Simulation summary

Pt2Te3 (space group Pmmn) by r2SCAN+D4 => calculated bandgap energy 0.0 eV
TiMgNd2O6 (space group P21/m) by r2SCAN => D_calc 6.33 g/cc, signed distance to the hull of all other phases (positive above) 19 meV/atom